Simulation summary

According to RPBE//r²SCAN+rVV10, the reaction Ti(NMe2)2* + F* + HNMe2(g) → Ti(NMe2)3* + HF(g) at a top Ti atom (originally bonded to 4 O and 2 F) on anatase TiO2(101) fluorinated to 10.3 F per nm² (lateral cell area of 1.16 nm²) (remark: not checked against measurements; a state may be metastable) has an energy of reaction for ligand uptake of 1.41 eV.
At the r²SCAN level, O on C's site with added H near the interface of nitrided SiO2 on the polar faces of 4H-SiC (0.9 Å deep on the 4H-SiC side of interface 1, nitrided SiO2/Si-face 4H-SiC(0001)) (remark: one site in one model; the same calculation in HSE06 missed its lab check) shows an E_t − E_v (+3/+1), 4H-SiC of 0.33 eV and an E_t − E_v (+1/-1), 4H-SiC of 2.27 eV.
At the HSE06 ΔSCF on r²SCAN geometries level, the metal atom (of those within 4 Å) whose 1s level changes most at interstitial H (charge +1) in amorphous multicomponent oxide with In, Ga and Zn cations in a mole ratio of 3:1:1 (remark: not checked against measurements; a learned potential made the glass; without the cell's charged background, about 0.2 eV higher per unit of positive charge; some sites aren't minima in HSE06; some sites include a lasting rearrangement of the glass) shows an In 3d ⟨ΔE_b⟩ over 22 In sites (zero at the mean In binding energy of the film without defects) of 0.23 eV, a minimum In 3d core-level binding-energy shift over 22 In sites (relative to the In mean in the defect-free film) of -0.40 eV, a highest In 3d core-level shift among 22 In sites, relative to the mean In 3d binding energy of the defect-free film of 0.72 eV, an average In 3d chemical shift for indium bonded to 5 O (8 sites, relative to the mean indium binding energy in the defect-free film) of 0.38 eV and an average In 3d chemical shift for indium bonded to 6 O (13 sites, relative to the mean indium binding energy in the defect-free film) of 0.12 eV.
At the r²SCAN+rVV10 level, (B, Gd)-codoped w-AlN with B on 12.5% and Gd on 12.5% of cation sites (σ = 0, Al36B6Gd6N48 SQS (one configuration), homogeneous P reversal, wurtzite → h-BN-like → inverted wurtzite) shows a spontaneous polarization P_s (half the switched charge along c) of 130.9 μC/cm², a mean distance moved by the anions relative to the cations of 1.197 angstrom and a path-averaged effective charge of an anion of -2.97 e.
According to TASK on r²SCAN geometries, heavily beryllium-doped 4H-SiC (P6_3mc) with 1.56% carbon-site substitution (7.6×10²⁰ cm⁻³) (periodically repeated neutral dopants, k site coordinated by 4 Si, r2SCAN lattice constants of the pristine host, site symmetry 3m, no SOC) (remark: not checked against measurements; another form is close in energy, and other methods may prefer it) has a ΔE on doping of the lowest split CBM level (minority spin) of 0.024 eV, a spectral weight of the lowest minority-spin CBM-derived level of 62 %, a shift of the second-lowest minority-spin CBM-derived level upon doping of 0.176 eV and a spectral weight of the second-lowest-energy component of the split conduction band minimum in the minority-spin channel of 28 %.
According to HSE06, an N vacancy with added H near the interface of SiO2 on the polar faces of GaN (Ga-face GaN(0001)/SiO2, interface no. 1, 1.3 Å on the GaN side) (remark: one site in one model; the defect moves or rebonds away from this site; includes a wider rearrangement of the stack; an unsure charge correction; the passivant doesn't stay bonded at the defect; its depth differs with its charge; not checked against measurements) has a H dissociation energy to an interstitial site 4.8 Å into GaN, E_F at E_V of GaN (positive if bound) of 0.23 eV.
According to LDA, polar orthorhombic (Pca21) Hf0.5Zr0.5O2 with Sc on 12.5% of the cation sites and compensating vacancies on 3.12% of the O sites (clamped to the polar phase's (111) plane at 0% biaxial strain, in its own lowest orientation, one quasi-random Hf14Zr14Sc4O62 cell) (remark: not checked against measurements) has a total energy difference with respect to the Pca2_1 ferroelectric film of 0.0 meV per formula unit.
According to HSE06, Sc on the Si site neighboring O at an interstitial site in 4H-silicon carbide (4H polytype, charge 0, spin 1/2, on the quasi-cubic site of Si, about Cs symmetry, nucleus: Sc with 1 O at 2.03 Å and 5 C at 2.08 to 2.77 Å, part of the defect, 2.42 Å from the atom with the most spin) (remark: transition-metal guests' couplings missed their lab check) has a ⁴⁵Sc isotropic hfc constant of -24.0 MHz and a b(⁴⁵Sc) (where A_∥ = a + 2b) of 5.49 MHz.
At the HSE06 on r²SCAN geometries level, an O atom (bonded to 1 In and 3 Zn; 3.57 Å from the defect) at interstitial H (charge -1; as H on metal; nearest metals Zn at 1.6 Å, Ga at 2.9 Å, In at 3.0 Å, Zn at 3.0 Å and In at 3.5 Å) in amorphous In-Ga-Zn oxide (In:Ga:Zn = 2:1:2) (remark: such values missed their lab check; a learned potential made the glass; usually not the lowest form at this charge) shows a C_Q (e²qQ/h) of ¹⁷O of 3.32 MHz.
At the HSE06 band edges on the r²SCAN+rVV10 line-up level, a short-circuited stack of SrO-terminated SrRuO3(001) bottom electrode, tetragonal P4mm PbTiO3 (001) film and Al(001) top electrode (TiO2-ended film 17 cation planes thick, cubic perovskite SrRuO3 and fcc Al in-plane matched to the film, abrupt single-domain, down-polarized state reached by spontaneous switching from up) (remark: this method missed its lab check; an electrode reconstructed; carriers spilled into the film in r2SCAN+rVV10, so barriers and fields reflect a pinned band edge, not the interface) shows an n-type Schottky barrier with polarisation pointing away from the interface of 0.33 eV, an electron Schottky barrier height with polarization pointing toward the interface of 0.33 eV, a p-type SBH (polarization away from the interface) of 2.56 eV and a φ_Bp at the interface where P points from the film into the electrode of 2.56 eV.
According to HSE06 ΔSCF on r²SCAN+rVV10 geometries, an O atom (in C12H28HfO4; bonded to C and Hf; O-C 1.41 Å, O-Hf 1.93 Å; one of 2 alike) of reacted Hf(OiPr)4 (split into C9H21HfO3 (on O) and C3H7O (on Si)) on amorphous SiO2 bearing 4.1 OH groups per square nanometer (0.34 nm⁻² coverage) (remark: not checked against measurements; one small patch, and a learned potential made the glass; the surface is metastable, as it has a lower form; other products may be lower) has a core-level O 1s binding-energy shift (relative to O bonded to C and Hf in gaseous Hf(OiPr)4) of -0.14 eV.
According to r²SCAN on HSE06 geometries, an In substitutional neighboring Ni at an interstitial site in c-silicon (charge 0, spin 1/2, about Cs symmetry, nucleus: Si with 4 Si at 2.33 to 2.36 Å, 4.47 Å from the atom with the most spin, mean of 2 alike) (remark: the isotropic part lacks core polarization) has an A_iso(²⁹Si) of -17.6 MHz and an anisotropic HF interaction constant b for ²⁹Si (defined by A∥ = a + 2b) of -3.40 MHz.
According to transition-state theory with Eckart tunneling on PBE0-D3(BJ)//ωB97X-D3(BJ), the gas-phase abstraction reaction of F atoms with Al(CH3)2Cl to give Al(CH2)(CH3)Cl and HF (remark: in ωB97M-V at 300 °C it's limited by collisions, so only an upper bound; overstated, as the saddle lies below the reactants; the pair may be trapped as a complex) has a log₁₀[k_∞(100 °C)/(cm³ molec⁻¹ s⁻¹)] of -9.3, a log₁₀[k_∞(200 °C)/(cm³ molec⁻¹ s⁻¹)] of -9.2, a log₁₀[k_∞(300 °C)/(cm³ molec⁻¹ s⁻¹)] of -9.2 and a log₁₀[k_∞(400 °C)/(cm³ molec⁻¹ s⁻¹)] of -9.1.
At the PBEsol ΔSCF on r²SCAN+rVV10 geometries level, a Mo atom (bonded to 6 C) of intact adsorbed Mo(CO)6 on monoclinic HfO2 with a fluorinated (001) face carrying bridging fluorine at an areal density of 7.6 nm⁻² (0.95 nm⁻² coverage) (remark: not checked against measurements; one of several forms of this termination; the surface is metastable, as it has a lower form; less sure for a transition metal in a compound) shows a Mo 3d5/2 BE shift from Mo bonded to 6 C in gaseous hexacarbonylmolybdenum of 0.05 eV.
According to RPBE, Sc solute at the Σ19 (116)/[1-10] symmetrical tilt grain boundary of bcc Mo (one segregated atom for every 0.61 nm² of boundary) (remark: the same calculation in r2SCAN missed its lab check) has a segregation energy at the most stable site, relative to a substitutional site in bulk Mo (negative = favorable segregation) of -1.27 eV.
At the rev-vdW-DF2 level, an ordered monolayer of the phosphonic acid C12H11O3P (R-PO(OH)2 → RPO3H* + H*, R = biphenyl-4-yl, H* on a surface anion) on unmodified GaN (10-10) surface (4.06 × 10¹⁴ molecules/cm², 2 per cell) (remark: this kind of calculation missed its lab check; such changes were mostly too negative; protons moved, so the layer isn't quite the equation's product) shows a work function shift ΔΦ on coating (vacuum-level step, excluding band bending) of 0.10 eV.
At the r²SCAN+rVV10 level, a surface O atom (bonded to 2 Sn, and to Zn of the adsorbate; 0.7 Å below the adsorbate-free surface's top heavy atom) beside the adsorbed product of the step O-ZnEt* + H2O → O-Zn(OH)* + C2H6 (earlier: ZnEt2 binds at O-H and loses Et as C2H6) on hydroxylated rutile SnO2(110) with 4.7 terminal and 4.7 bridging OH per nm² (0.78 nm⁻² coverage) (remark: the product may have lower forms) shows a r(O-Sn) of 2.06 angstrom and a bond length between surface O and adsorbate Zn of 1.90 angstrom.
According to r²SCAN, AlAs (F-43m) with Si on 3.12% of the Al sites (6.8×10²⁰ cm⁻³) (periodic array of neutral dopants, at the undoped r2SCAN lattice, no spin-orbit coupling) (remark: the same calculation in HSE06 missed its lab check) has an optical mass for the same number of electrons added to the frozen bands of the undoped host of 0.409 mₑ and a ħω_p (unscreened, undoped host in the RBA, equal electron density) of 1.52 eV.
At the LAK on r²SCAN geometries level, 4H-SiC (P63mc) with Zn on 2.78% of the C sites (1.3×10²¹ cm⁻³) (periodic array of neutral dopants, site beside 4 Si (hexagonal), at the undoped r2SCAN lattice, site symmetry 3m, no spin-orbit coupling) (remark: not checked against measurements; another form is close in energy, and other methods may prefer it) shows a majority-spin VB edge shift (doped − undoped), lowest split level of -0.174 eV, a spectral weight of the lowest majority-spin VBM-derived level of 78 %, a doping-induced shift of the second-lowest level of the split valence band edge (majority spin) of 1.657 eV and a majority-spin spectral weight of the second-lowest level of the split valence band edge of 15 %.
At the HSE06 + transition-state theory with r²SCAN prefactors level, V_O in a-In-Ga-Zn-O (In:Ga:Zn = 1:4:1) (simulation cell of 174 atoms, sample ID 6) (remark: a learned potential made the glass; not checked against measurements; corrected for the glass's own relaxation) shows a base-10 logarithm of the diffusivity prefactor D_0 in cm²/s in the +2 charge state, 100–400 °C of -1.0.
At the ωB97M-V/SMD//B3LYP-D4 level, the second transition state in the aqueous cleavage of the Si-N bond of Si(OSiH3)(NH2)2-NHSiH3 (a cluster model of silicon oxynitride) by F⁻ with NH4⁺ (3 further explicit waters, etchant at 1 mol/L, its parts already together, associative path; at this point: H transfer) shows a Si(central)–N(leaving) Wiberg index of 0.57, an intrinsic atomic orbital partial charge on the central silicon atom of 1.78 e and an IAO charge on the leaving N of -1.05 e.
According to r²SCAN, a normal Si-O bond in the near-interface region of the SiO2/Si(001) stack (0.7 Å into the amorphous SiO2 from interface 1, total charge 0, reaction: among the atoms of Si-O + HF, a step that breaks F-H and forms Si-F and O-H) (remark: one path at one site in one model; a more direct path may be much lower; the reactants have a lower arrangement; only H's modes are counted; not checked against measurements) has a zero-point energy of the transition state minus that of the reactant state, with hydrogen of -0.109 eV, a ΔZPE of the forward barrier for D of -0.077 eV, a ΔZPE of the reverse barrier with hydrogen of -0.142 eV, a zero-point correction to the reverse barrier with deuterium of -0.101 eV, a ZPE correction to the reaction energy (H) of 0.034 eV and a ZPE(final state) − ZPE(initial state), D isotope of 0.024 eV.
At the LAK on r²SCAN geometries level, an H atom (neighbours Ga at 1.73 Å (which has 2 O), Zn at 1.78 Å (4 O), Zn at 2.24 Å (4 O); nearest O at 2.66 and 2.67 Å) at an O vacancy holding one H (charge 0; as H on metal; the missing O was bonded to 1 Ga and 2 Zn; nearest metals Zn at 1.6 Å, Zn at 1.8 Å, Ga at 2.2 Å, Zn at 3.3 Å and Ga at 3.3 Å) in amorphous InGaZnO4 of low density (5.53 g/cm³) (remark: not checked against measurements; a learned potential made the glass; this form is never the stable one in HSE06) shows an A_iso(¹H) of 96 MHz, a smallest-magnitude principal value of the ¹H hyperfine tensor of 91.0 MHz, a ¹H A-tensor principal value (middle by absolute value) of 92.0 MHz and a ¹H HFCC (largest-magnitude principal component) of 105 MHz.
At the rev-vdW-DF2//r²SCAN+rVV10 level, the removal of one surface atom as LaF3(g) on restructured hexagonal La2O3(0001) surface, hydroxylated with OH groups, onto which 6.7 HF per nm² have been adsorbed (lateral cell area of 1.20 nm²) (remark: not checked against measurements; a rebuilt layer, which a real surface needn't reach; an upper bound) shows a ΔE_rem (minimum over sites found, any ligands supplied by the surface) of 4.73 eV.